Computed values

Li2PbZn3Cl12 (P2/m), (001) surface by HSE06, with the vacuum from r²SCAN+rVV10 → ionization energy (HSE06) 8.54 eV, EA (HSE06) 6.27 eV
Au3 Mg1 (P63/mmc), (10-10) surface by r2SCAN meta-GGA → surface energy per unit area 0.90 J m-2
Br2 Te2 Zn3 (P-4m2) by r²SCAN+rVV10 → average volume per atom 28.4 Å^3/atom
Ce1 Os1 Re3 Zr1 (P-3m1) by DFT (PBE) → crystallographic density Dx 14.94 g/cc, energy of cohesion 7.34 eV per atom, N(EF) 1.04 per eV per atom
GeS (Pca21) by r²SCAN+D4 → calculated isolated monolayer bandgap 1.89 eV
alpha-triberyllium dinitride by r2SCAN meta-GGA → magnetization M 0.00 μB per atom
Ba3Sc4Sn4 (I4/mmm) by r2SCAN meta-GGA → average volume per atom 33.0 Å^3/atom
Ca1 Lu2 O4 (Fd-3m) by HSE06 hybrid DFT → calculated minimum direct energy gap 5.53 eV